## Co4STe3 (P4mm)
vdW-DF-cx results
average DOS within approximately ±0.2 eV of the Fermi level: 1.098 states/eV per atom

## Sc2CoAs (Amm2), +2.4% equibiaxial strain in (010)
DFT (r2SCAN) results
distance from arsenic to the furthest atom in its first coordination sphere: 2.905 Å
strain component in the direction normal to (010): -2.434 %